Computed values

1. Tc3N (P-6m2): r2SCAN meta-GGA phonon-limited resistivity at 300 K along the best direction in r2SCAN 12.82 μΩ cm, ratio of the highest to the lowest resistivity by direction in r2SCAN 1.52, phonon-limited resistivity at 77 K by Ziman's formula in r2SCAN 1.42 μΩ cm, rise of the phonon-limited resistivity with temperature at 300 K in r2SCAN 0.415 % per K, Drude lifetime of the electrons at 300 K in r2SCAN 8.6 fs, plasma energy in r2SCAN 5.84 eV
2. Ge3Ir4Sb6Te3 (No. 148): r2SCAN meta-GGA net magnetic moment 0.00 μB/atom
3. rock-salt BaTe (Fm-3m): r2SCAN meta-GGA shear modulus 18 GPa, Young's modulus 45 GPa
4. B4MoRu (No. 59): r2SCAN meta-GGA density 7.28 g/cm³, energy above competing phases 18 meV/atom, cohesive energy 6.48 eV/atom, states at Fermi level 0.19 per eV per atom